r²SCAN+D4 run on ZrGeTe (P4/nmm) finished: maximum directional plasma frequency ω_p,max = 3.94 eV, resistivity–MFP product = 34.5 10⁻¹⁶ Ω m², minimum ρλ over the transport axes = 25.1 10⁻¹⁶ Ω m², product of bulk resistivity and mean free path along the least favourable axis = 138.8 10⁻¹⁶ Ω m²
r²SCAN, from the Fermi surface run on GaCr₃C₂ (P6₃/mmc, No. 194) finished: average plasma frequency = 3.30 eV
r²SCAN+rVV10 run on InTe-I, (310) facet finished: specific surface energy = 0.3 J m⁻²
r2SCAN run on C14 Mn₂Nb finished: C* (CIE L*C*h) = 4, lightness L* = 81, CIELAB a* = 0.00, b* (yellowness/blueness) = 4, minimum plasma frequency over polarization directions = 1.39 eV, intermediate principal plasma energy normalized to the largest = 0.97
AMSET without the carriers' screening of phonons (r²SCAN's bands fitted to HSE06's, with spin-orbit coupling) run on WAlO₄ (C2/m, No. 12) finished: n-type carrier mobility at 900 K computed with AMSET = 1 cm²/Vs, n-type PF_max at 900 K calculated with AMSET = 2.7 μW/(cm K²), Seebeck coefficient calculated with AMSET at 900 K and an electron concentration of 10¹⁹ cm⁻³ = -580 μV/K, ZT at optimal n-type doping (T = 900 K, assumed κ_L) = 0.23, second-best-axis μ_n at 900 K computed with AMSET = 0.0 cm²/Vs, Fröhlich scattering rate for electrons in the pristine material at 900 K = 723.5 per ps
r2SCAN run on IrTcHf₂ (Fm3̄m, No. 225) finished: ΔE_f = -0.9 eV/atom
Boltzmann equation in PET-MAD, on a structure that the potential relaxed and DFT didn't run on Sr₃GeO (Pnma, No. 62), temperature: 300 finished: coherence fraction κ_C/κ_L at room temperature (MLIP, BTE) = 13.69 %, MLIP-BTE ratio of four-phonon to total scattering for heat-conducting modes at room temperature = 10.0 %, thermal-conductivity-weighted median phonon mean free path at room temperature from the BTE with a machine-learning interatomic potential = 10.3 nm, BTE-calculated a-axis lattice thermal conductivity κ_L at room temperature using a machine learning potential (MLP) = 2.20 W/(m K), bb component of the lattice thermal conductivity tensor at room temperature (BTE with MLIP force constants) = 2.49 W/(m K), c-axis lattice thermal conductivity at room temperature from the Boltzmann transport equation with a machine-learned potential = 2.33 W/(m K)
r2SCAN run on scheelite-type ReAgO₄ finished: bulk modulus B_0 = 48 GPa [expt.: bulk modulus 31 GPa]
r²SCAN+rVV10 with the gap of HSE06, with independent particles run on WTaAgO₆ (Ima2, No. 46) finished: film extinction coefficient at 633 nm = 0.00, 633 nm refractive index (RI) of the film = 2.14
r2SCAN run on SnAg₂Ba₂ (Immm, No. 71) finished: magnetic moment per atom = 0.0 μB/atom
r2SCAN run on Sr₂GeSe₂S₂ (Ama2, No. 40) finished: rigidity modulus = 20 GPa, Young's modulus = 52 GPa
r2SCAN run on VFeAs2 (Pmc21) finished: V/N = 16 Å³ per atom
AMSET without the carriers' screening of phonons (r²SCAN's bands fitted to HSE06's, with spin-orbit coupling) run on zinc-blende CdS (F-43m), temperature: 900, bands: hse06, carriers: holes, doping: 19 finished: μ_h (AMSET, 900 K) = 5 cm²/Vs, hole mobility μ_h at 900 K along the second-highest-mobility axis (AMSET) = 5 cm²/Vs, fraction of hole scattering due to polar phonons in the pure crystal at 900 K = 92 %, polar optical phonon scattering rate of holes in the pure crystal at 900 K = 345.5 per ps, hole drift mobility μ computed using AMSET at a carrier density of 10¹⁹ cm⁻³ and 900 K = 5 cm²/Vs, hole conductivity σ_p from AMSET (10¹⁹ holes/cm³, 900 K) = 8 S/cm
r²SCAN+DMFT at 600 K with a fixed double counting run on FeMnB (C2/m, No. 12) finished: T_vis of a 10 nm metal film from DMFT = 21 %, band gap in the paramagnetic state (DMFT optics) = 0.0 eV, conductivity spectral weight from 0 to 0.5 eV in DMFT, normalised to its band-theory value = 81 %, DMFT absorption coefficient at 5000 nm = 35.3 per μm, DMFT reflectance at 5000 nm = 87 %, DMFT solar absorptance of a flat surface = 36.5 %
G0W0 from r²SCAN (with r²SCAN's spin-orbit coupling added) run on TaTiSbO₆ (P1̄, No. 2) finished: theoretical G0W0+SOC direct band gap = 4.26 eV, lowest direct bandgap relative to the fundamental bandgap (one-shot GW with spin-orbit interaction) = 0.04 eV
r²SCAN+rVV10 run on Cs2CdGeTe4 (I-42m) finished: magnetic moment per atom = 0.0 μB/atom